{"compound": "WCaSrBaO6", "space_group": "F-43m", "method": "DFT (r2SCAN)", "enthalpy of formation [eV atom⁻¹]": -3.03}
{"compound": "NiCeBaSe4", "space_group": "P21/m", "method": "r2SCAN+rVV10", "enthalpy of formation [eV atom⁻¹]": -1.57}